DFT results

crystal, symmetry, case, functional, remark, result, expt.
CoNiAl2, P21, -, DFT-PBE, doubtful: it includes the strain energy of another functional's geometry, formation energy per atom -0.51 eV per atom, -
MgZn2Se3(010) surface, Imm2, 6.1 Å thick film, DFT-PBE, -, calculated E_gap 2.32 eV, -
TiO2(11-20) surface, P6222, 6.7 Å thick film, DFT-PBE, -, conduction band minimum below the vacuum level 4.16 eV, "TiO2 (rutile, P42/mnm): electron affinity = 4 eV (single crystal, derived from Au barrier height, assuming effective mass 9 m0, Au Schottky barrier)"
LiAlS2(11-20) surface, P3m1, 11.3 Å thick film, revPBE, doubtful: it includes the strain energy of another functional's geometry, surface energy γ 0.14 J m-2, -